crystal & space group & system & method & remark & formation energy [eV] \\
\hline
HgP$_2$Sr$_2$ & No. 36 & neutral vacant Sr site (5-fold site), 30-atom cell, from the pure elements & DFT (r2SCAN) & doubtful & 4.78 \\
Hf$_2$SSe$_5$Ti & No. 156 & neutral vacant Hf site (next to 3 S and 3 Se), 36-atom cell, from the pure elements & DFT (LDA) & doubtful: it includes the strain energy of another functional's geometry & 6.28 \\
TlSbTeO6 & P312 & neutral Xe interstitial, 27-atom cell, from the pure elements & hybrid DFT (HSE06) & doubtful: it includes the strain energy of another functional's geometry & 3.03 \\
AlBGa$_4$P$_6$ & No. 156 & neutral vacant Ga site (site 4 of 4), 48-atom cell, from the pure elements & DFT (PBEsol) & doubtful & 3.80 \\
Al$_6$As$_6$GaSb & No. 160 & neutral Ga antisite on the As site (site 6 of 6), 42-atom cell, from the pure elements & PET-OMat-S (machine-learned potential) & - & 2.68 \\
Ge$_3$SiSn$_3$ & No. 8 & neutral vacant Sn site (site 5 of 6), 42-atom cell, from the pure elements & SG4 & doubtful: it includes the strain energy of another functional's geometry & 1.69 \\
NiSTe & - & neutral vacant S site in a sheet, 36-atom cell, from the pure elements & PET-OMat-S (machine-learned potential) & - & 0.22 \\
B$_4$YZr & No. 191 & neutral Zr antisite on the Y site, 24-atom cell, from the pure elements & DFT (LDA) & doubtful: it includes the strain energy of another functional's geometry & -0.80 \\
AuInY & No. 157 & neutral In antisite on the Y site, 27-atom cell, from the pure elements & MACE-MPA-0 (machine-learned potential) & - & 1.93 \\
Li2MgSi & F-43m & neutral Mg-on-Li antisite (next to 4 Li and 4 Si), 64-atom cell, from the pure elements & DFT (r2SCAN) & doubtful & 0.73 \\
Mo$_3$TaTi$_2$ & No. 156 & neutral Ti antisite on the Ta site, 36-atom cell, from the pure elements & SevenNet-l3i5 (machine-learned potential) & - & -0.22 \\
Al$_3$PtRu$_4$Ti$_2$ & No. 160 & neutral Pt antisite on the Ru site (site 2 of 4), 30-atom cell, from the pure elements & OFR2 & doubtful: it includes the strain energy of another functional's geometry & -0.95 \\
CuF$_6$Ge & No. 2 & neutral vacant Cu site, 32-atom cell, from the pure elements & SOGGA11 & doubtful: it includes the strain energy of another functional's geometry & 3.41 \\
AlGa$_3$N$_2$P$_2$ & No. 38 & neutral Al antisite on the Ga site (site 2 of 2), 32-atom cell, from the pure elements & optB88-vdW & doubtful: it includes the strain energy of another functional's geometry & -1.48 \\
Al$_3$In$_3$N$_4$P$_2$ & No. 1 & neutral vacant N site (next to 1 Al), 24-atom cell, from the pure elements & MACE-MPA-0 (machine-learned potential) & - & 1.90 \\
CsBi2Br7 & P-1 & neutral Br interstitial, 40-atom cell, from the pure elements & DFT (r2SCAN) & - & 0.85 \\
TiHf2NbO8 & Cmmm & neutral O vacancy (next to 2 Hf and 1 Ti), 24-atom cell, from the pure elements & DFT (r2SCAN) & doubtful & 7.11 \\
S$_7$SeVW$_3$ & No. 156 & neutral vacant W site (site 3 of 3), 36-atom cell, from the pure elements & PET-OMat-S (machine-learned potential) & doubtful: it includes the strain energy of another functional's geometry & 4.76 \\
Cd3Zn3STe5 & P1 & neutral Te vacancy (site 5 of 5), 24-atom cell, from the pure elements & DFT (PBEsol) & - & 2.51 \\
CO$_3$Zr$_8$ & No. 12 & neutral vacant Zr site (site 2 of 3), 36-atom cell, from the pure elements & MACE-MPA-0 (machine-learned potential) & - & 2.10 \\
Cu$_7$Ir & No. 225 & neutral C interstitial, 32-atom cell, Cu-rich & DFT (PBEsol) & - & 1.53 \\
AlIn$_3$N$_2$P$_2$ & No. 25 & neutral vacant In site (site 2 of 2), 32-atom cell, from the pure elements & DFT (r2SCAN) & - & 4.56 \\
Cu$_4$InSb & No. 216 & neutral Sb antisite on the Cu site, 24-atom cell, from the pure elements & DFT (LDA) & doubtful & 1.53 \\
cubic antiperovskite Ba$_3$NSn & - & neutral Sn self-interstitial, 40-atom cell, from the pure elements & hybrid DFT (HSE06) & doubtful: it includes the strain energy of another functional's geometry & -1.27 \\
GeP$_3$Te$_4$Y$_8$ & No. 166 & neutral Te self-interstitial, 32-atom cell, from the pure elements & DFT (r2SCAN) & - & 3.00 \\
CdHgS$_3$Zn & No. 25 & neutral Zn antisite on the S site (next to 1 Cd, 2 Hg and 1 Zn), 24-atom cell, from the pure elements & DFT (LDA) & - & 3.39 \\
InO$_6$Sr$_2$Ta & No. 12 & neutral Li interstitial, 30-atom cell, from the pure elements & DFT (r2SCAN) & - & 2.52 \\
Y6BiSe5 & C2/m & neutral B interstitial, 36-atom cell, from the pure elements & hybrid DFT (HSE06) & doubtful: it includes the strain energy of another functional's geometry & 2.72 \\
Hf$_2$N$_2$O$_3$Ti & No. 38 & neutral vacant O site (site 1 of 4), 48-atom cell, from the pure elements & SevenNet-0 (machine-learned potential) & - & 6.59 \\
Al$_8$As$_4$P$_3$Sb & No. 6 & neutral vacant As site (site 3 of 4), 64-atom cell, from the pure elements & DFT (PBEsol) & - & 3.62 \\
KScSe$_2$ & No. 166 & neutral Se self-interstitial, 28-atom cell, from the pure elements & r2SCAN+rVV10 & - & 1.99 \\
Al$_{11}$RuY & No. 2 & neutral vacant Al site (next to 12 Al, 1 Ru and 1 Y), 26-atom cell, from the pure elements & PET-OMAD-S (machine-learned potential) & - & 0.77 \\